Computed values

r2SCAN, against HSE06's band edges predicts that a Sc dopant on a Ca site ($\mathrm{Sc_{Ca}}$) in orthorhombic antiperovskite Ca$_3$GeO (space group Pnma, No. 62) has a donor level below the CBM of 0.06 eV and a depth of the defect's deepest level from the nearer band edge of 0.06 eV.

DFT (r2SCAN) gives Ni$_{15}$Zn$_4$Ge (space group P4/mmm, No. 123) a formation energy of -0.1 eV atom⁻¹.

r2SCAN+rVV10 predicts that K$_2$GeSe$_3$ (space group P$\bar{1}$, No. 2) has a modulus of rigidity (G) of 9 GPa and a Young's modulus of 22 GPa.

r2SCAN+D4 gives Ag(C$_5$H$_5$N)(SCN) (space group P2$_1$2$_1$2$_1$, No. 19) a volume of 12 Å³/atom.

hybrid DFT (HSE06) predicts that CaFeO(AsO$_4$) (space group P2$_1$2$_1$2$_1$, No. 19) has a net magnetization of 0.0 μ_B/atom.

DFT (r2SCAN) predicts that the (01$\bar{1}$2) surface plane of In$_2$HfF$_6$ (space group P$\bar{3}$m1, No. 164) (remark: perhaps lowered by a distortion) has a specific surface energy of 0.1 J m⁻².

r2SCAN+U predicts that MnAlSiO$_5$ (space group Pnnm, No. 58) has a net magnetization of 0.0 μ_B/atom.

DFT (r2SCAN) predicts that FeCoSb$_4$ (space group P2/m, No. 10) has a modulus of rigidity (G) of 70 GPa and a Young's modulus of 167 GPa.

r2SCAN+rVV10 predicts that CaMg$_3$Si$_4$O$_{12}$ (space group C2, No. 5) has a net magnetization of 0.0 μ_B/atom.

DFT (r2SCAN) predicts that Ni$_5$Pd$_4$ (space group I4/mmm, No. 139) has a D$_{calc}$ of 10.49 g/cm^3, a decomposition energy ΔE$_d$ (compound minus competing phases) of 31 meV atom⁻¹, a cohesive energy of 4.39 eV atom⁻¹ and a DOS at the Fermi level of 1.12 per eV per atom.

DD-r2SCANH with spin-orbit coupling predicts that Cu2CdGeSe2S2 (space group C2) has a computed E$_g$ of 1.1 eV.

a fit to the RPA's screening (on r2SCAN's bands) gives Ca3Ga2P4 (space group C2/c) a range-separation parameter μ of 1.24 Å⁻¹.